First-principles data

r²SCAN+rVV10 gives the reaction O-H* + Ru(dmbd)(CO)3 → O-Ru(CO)3(dmbd·H)* (Ru(dmbd)(CO)3 = tricarbonyl(2,3-dimethylbutadiene)ruthenium) at a full inhibitor layer of (dimethylamino)trimethylsilane (bound by SiMe3(NMe2) + H* → SiC3H9* + C2H7N; 2.8 per nm²), less one molecule per cell, on a-SiO2 (4.1 OH/nm²) (1.45 nm² periodic slab model) (remark: one patch of a glass that a learned potential made; the slab has a lower form) an interatomic distance between the reacting hydrogen and carbon atoms at the transition state of 1.39 Å, an interatomic distance between the reacting ruthenium and oxygen atoms at the transition state of 2.20 Å, an interatomic distance between the reacting oxygen and hydrogen atoms at the transition state of 1.27 Å and an interatomic distance between the reacting ruthenium and carbon atoms at the transition state of 2.30 Å.